Computed values

[DFT-r2SCAN] amorphous In-Ga-Zn-O (In:Ga:Zn = 2:3:1), O atom (bonded to 1 In and 2 Ga; 3.32 Å from the defect) at an O vacancy with one H 5.5 Å away (charge +1; as H on metal; the missing O was bonded to 1 In and 2 Ga; the metals nearest to the vacant site are Ga at 1.8 Å, Ga at 2.1 Å, In at 2.3 Å, Ga at 2.8 Å and Ga at 3.3 Å) (remark: not checked against measurements; a learned potential made the glass; without the cell's charged background, about 0.2 eV higher per unit of positive charge; with the core hole its sign may differ): O 1s BE shift (initial state only) vs. mean O BE of the defect-free film = -0.07 eV, initial-state ΔBE(O 1s) vs. the same atom without the defect = 0.00 eV
[rev-vdW-DF2//r2SCAN+rVV10] InF3(01-12), ligand transfer F* + BCl3 → Cl* + BFCl2, which hands Cl to a top In atom (originally bonded to 6 F; already with 2 Cl in place of as many F), 1.17 nm² cell (remark: r2SCAN+rVV10 missed its lab check on barriers; the saddle may be that of another motion): energy barrier from the adsorbed state = 0.80 eV, E_TS relative to the separated reactants = -0.28 eV, reverse barrier (from the adsorbed state) = 1.06 eV